DFT results

Task: estimate the N12 result for hafnium diboride (HfB₂) (space group P-3m1, no. 164).
Answer: density of states within about 0.4 eV of the Fermi level 0.093 states/eV per atom

Task: estimate the LAK result for CsHg₂TlTe₂Se₂ (space group C2, no. 5).
Answer: onset of strong absorption (10 per μm) 1.851 eV, reflectance at 589 nm 31.79 %, refractive index at 589 nm 3.221, extinction coefficient at 589 nm 1.034, refractive index at 193 nm 1.558 and extinction coefficient at 193 nm 1.548

Task: estimate the HISS result for the (100) surface plane of Ni₅Ga₂Si (space group I4/mmm, no. 139) (9.1 Å thick film) (remark: doubtful: it includes the strain energy of another functional's geometry).
Answer: surface energy 1.76 J/m2

Q: What does HSE06 give for a neutral Zn interstitial in Cd3Zn5S4Se4 (space group P3m1) (48-atom cell)?
A: The theoretical widest gap near the Fermi level is 0.930 eV and the theoretical gap between filled and empty levels is 0.918 eV.

Q: What does vdW-DF-cx give for neutral Ge on the Ga site in Ca₅GaGe₂ (space group I4/mcm, no. 140) (pure-element reservoirs, 32-atom supercell) (remark: doubtful: it includes the strain energy of another functional's geometry)?
A: The defect formation energy is -0.85 eV.

Q: What does r2SCAN give for Ag₂InBS₄ (space group I-4, no. 82)?
A: The mean electron mass is 0.20 m_e.

Q: What does HSE06 give for ScCoBN (space group P4/nmm, no. 129)?
A: The density of states within about 0.2 eV of the Fermi level is 0.146 states/eV per atom.

Q: What does PBEsol give for V₆Ga₂C (space group I4/mmm, no. 139)?
A: The energy of formation is -0.32 eV/atom.

Q: What does PET-OMat-S (machine-learned potential) give for CoPtCu₂ (space group I4/mmm, no. 139)?
A: The shear modulus (Hill average) is 55.18 GPa, the Young's modulus (Hill average) is 149.2 GPa, the elastic constant C11 is 213.3 GPa, the elastic constant C12 is 145.9 GPa, the elastic constant C13 is 148.0 GPa and the elastic constant C33 is 199.5 GPa.

Task: estimate the HSE06 result for the (110) surface plane of CsCl-type OsAl (10.6 Å thick film) (remark: doubtful: it includes the strain energy of another functional's geometry).
Answer: surface energy 2.71 J/m2

Task: estimate the PET-MAD-S 1.6 (machine-learned potential) result for the (100) surface plane of Rb₂CdFCl₃ (space group Immm, no. 71) (11.1 Å thick film).
Answer: surface energy 0.31 J/m2

Q: What does r2SCAN give for the (100) surface plane of BaNiO₂ (space group Cmcm, no. 63) (14.1 Å thick film)?
A: The electron affinity is 2.96 eV.